Calculated properties

[r²SCAN+SOC] YNa₂Ba (P4/mmm, no. 123): density of electronic states g(E) within roughly 0.2 eV on either side of the Fermi level = 1.445 states/eV per atom
[DFT (r2SCAN)] HgCd₂SeTeS (C2, no. 5): E_form = -0.54 eV per atom